First-principles data

r²SCAN+rVV10 predicts that an Al atom (bonded to 3 Cl, and to 2 O of the surface) of intact adsorbed AlCl3 on HfO2(001) (monoclinic, clean surface) (surface concentration Γ = 0.95 nm⁻²) (remark: the surface is metastable, as it has a lower form; at best metastable, as a reacted form is lower) has a smallest bond length d(Al–Cl) of 2.14 Å, a max. Al-Cl bond distance of 2.39 Å, a length of the shortest bond from aluminum to surface oxygen of 1.83 Å, a largest Al(adsorbate)–O(surface) bond distance of 1.84 Å and a vertical offset Δz from the highest non-H atom of the pre-adsorption surface of 1.1 Å.
r²SCAN+rVV10 predicts that an Al atom (in AlCl2; bonded to 2 Cl, and to 3 O of the surface) of the adsorbed product of the step O-H* + AlCl3 → O-AlCl2* + HCl on hydroxyl-terminated beta-Ga2O3 (010) surface carrying 5.8 OH/nm² at terminal sites and 5.8 OH/nm² at bridging sites (surface concentration Γ = 0.73 nm⁻²) (remark: the product may have lower forms) has a smallest bond length d(Al–Cl) of 2.20 Å, a max. Al-Cl bond distance of 2.30 Å, a length of the shortest bond from aluminum to surface oxygen of 1.82 Å, a largest Al(adsorbate)–O(surface) bond distance of 1.86 Å and a vertical offset Δz from the highest non-H atom of the pre-adsorption surface of 0.0 Å.